Simulation summary

PBEsol gives Y3Sc2AlN6 [C2/m] a lowest optical-branch frequency at the BZ center (negative for an imaginary mode) of 121.1 cm⁻¹.

MACE-MPA-0 (machine-learned potential) predicts that WTiC2 [P31m] has a lowest optical-branch frequency at the BZ center (negative for an imaginary mode) of 83.51 cm⁻¹.

EAM (force field) gives tetragonal TiPt2Al [P4/mmm, no. 123] (remark: doubtful: it relaxed to a cell whose proportions differ from the given one's by over 8%) a lowest optical-branch frequency at the BZ center (negative for an imaginary mode) of 63.66 cm⁻¹.

PBEsol gives TiVAl2 [I4/mmm] a lowest optical-branch frequency at the BZ center (negative for an imaginary mode) of 173.6 cm⁻¹.

rVV10 predicts that BiSb2GaSe6 [Cm] has a lowest optical-branch frequency at the BZ center (negative for an imaginary mode) of 34.31 cm⁻¹.

PBEsol gives monoclinic Ca3Ga4Al2 [C2/m, no. 12] a lowest optical-branch frequency at the BZ center (negative for an imaginary mode) of 61.16 cm⁻¹.

PBEsol gives hexagonal Y3AuAl3Si2 [P-62m, no. 189] a lowest optical-branch frequency at the BZ center (negative for an imaginary mode) of 81.86 cm⁻¹.

MACE-MPA-0 (machine-learned potential) predicts that cubic HfPtNiIn [F-43m, no. 216] has a lowest optical-branch frequency at the BZ center (negative for an imaginary mode) of 57.48 cm⁻¹.